Calculated properties

Task: estimate the HSE06 result for the (0001) surface of CdSb2 [P-3m1] (21.9 Å film).
Answer: work function 5.08 eV

Q: What does vdW-DF-cx give for a (100)-oriented tetragonal TaCo₂Ni surface [I4̄m2] (5.4 Å thick film)?
A: The work function is 4.29 eV.

Task: estimate the vdW-DF3-opt1 result for a (001)-oriented tetragonal Ir₂Ni surface [I4/mmm] (5.4 Å thick film).
Answer: work function 5.84 eV

Q: What does r2SCAN give for a (001)-oriented cubic BaIr₂ surface [P4₃32] (6.7 Å thick film)?
A: The work function is 3.20 eV.

Task: estimate the WC result for a (101)-oriented tetragonal Sc₃Ir₂Ni surface [P4/mmm] (12.0 Å thick film).
Answer: work function 3.35 eV

Task: estimate the r2SCAN result for a (110)-oriented tetragonal Pt₅PdCu₄ surface [P4/mmm] (5.8 Å thick film).
Answer: work function 5.31 eV

Task: estimate the r²SCAN+SOC result for a (100)-oriented tetragonal BaMgAg₂In surface [I4̄m2] (9.0 Å thick film).
Answer: work function 3.22 eV

Q: What does r2SCAN give for the (10-10) surface of Sr2Ni3 [P-3m1] (10.5 Å film) (remark: doubtful: the cells may be in different spin or electronic states, so their differences needn't come from the stated change)?
A: The work function is 2.88 eV.

Task: estimate the HSE06 result for a neutral I-on-Tl antisite in a sheet of LaTlI (simulation box of 24 atoms) (remark: doubtful).
Answer: work function 3.99 eV

Task: estimate the PBEsol result for a (100)-oriented tetragonal TiNb₃C₂N₂ surface [I4/mmm] (6.6 Å thick film).
Answer: work function 3.31 eV

Task: estimate the r2SCAN result for a (101̄0) slab of hexagonal iron diboride (FeB₂) [P6₃/mmc] (9.6 Å thick film) (remark: doubtful).
Answer: work function 4.22 eV

Q: What does PBEsol+SOC give for a (100)-oriented tetragonal SrFeCoSi₂ surface [I4̄m2] (5.9 Å thick film)?
A: The work function is 3.75 eV.

Q: What does SG4 give for a (101̄0)-oriented hexagonal YSc₂Al₆ surface [P6/mmm] (20.1 Å thick film)?
A: The work function is 4.28 eV.

Q: What does LDA give for a thin film exposing the (110) face of CoGaGe (~10 Å thick, indexed on the ordered crystal's axes, outermost Co replaced by Ni)?
A: The work function is 4.92 eV.

Q: What does LDA give for a (100)-oriented tetragonal SrMgPdSi₂ surface [I4̄m2] (4.2 Å thick film)?
A: The work function is 2.37 eV.

Task: estimate the HSE06 result for a freestanding sheet of trigonal MnSeF [P3m1] (2L) (remark: doubtful).
Answer: work function 6.04 eV

Q: What does N12 give for a thin film exposing the (101̄0) face of copper diselenide (CuSe₂) (about 10 Å thick, with sulfur in place of the outermost selenium)?
A: The work function is 5.01 eV.

Q: What does r²SCAN+rVV10 give for a (110)-oriented tetragonal Ba₄SrAu₅ surface [P4/mmm] (11.0 Å thick film)?
A: The work function is 2.47 eV.

Task: estimate the r²SCAN+rVV10 result for a (112̄0)-oriented trigonal KNaTeBr₆ surface [P312] (3.7 Å thick film).
Answer: work function 6.36 eV

Task: estimate the r2SCAN result for a (001)-oriented orthorhombic TiCoAl surface [Cmcm] (6.0 Å thick film).
Answer: work function 4.21 eV

Q: What does r²SCAN+SOC give for a (110)-oriented tetragonal Zr₅Se₄ surface [I4/m] (7.3 Å thick film)?
A: The work function is 3.47 eV.

Task: estimate the HISS result for a thin film exposing the (100) face of ZrAgAl (about 11 Å thick, with zinc in place of the outermost silver).
Answer: work function 3.55 eV

Q: What does LDA give for a (110)-oriented monoclinic SrY₂Ni₄Ga₂ surface [C2/m] (7.6 Å thick film)?
A: The work function is 3.58 eV.

Q: What does r2SCAN give for a (010)-oriented orthorhombic SrNi₂Ga₂ surface [Fddd] (7.8 Å thick film)?
A: The work function is 3.55 eV.

Q: What does PBEsol give for a (101)-oriented tetragonal Ag₂Cu₃ surface [I4/mmm] (8.2 Å thick film)?
A: The work function is 4.45 eV.

Q: What does r2SCAN give for a (110)-oriented tetragonal Ca₃AgIn₂ surface [P4/mmm] (7.8 Å thick film)?
A: The work function is 3.31 eV.

Q: What does mBEEF give for the (110) surface of ZrV2Ru3 [P4/mmm] (6.3 Å film)?
A: The work function is 4.47 eV.

Task: estimate the r2SCAN result for the (10-10) surface of La3NiSn [P63/mmc] (19.2 Å film).
Answer: work function 3.00 eV

Q: What does HSE06 give for the (010) surface of Bi3SbTe2 [C2/c] (7.0 Å film)?
A: The work function is 4.32 eV.

Q: What does HSE12 give for the (101) surface of Ti5WRu4 [P4/mmm] (9.0 Å film)?
A: The work function is 3.48 eV.

Task: estimate the PBEsol result for a (100)-oriented tetragonal TiCo₃ surface [I4/mmm] (7.1 Å thick film).
Answer: work function 4.37 eV

Q: What does r²SCAN+D3(BJ)-ATM give for a sheet of HfTaSe2Te2 [C2/m] (1 layer) (remark: doubtful)?
A: The work function is 4.79 eV.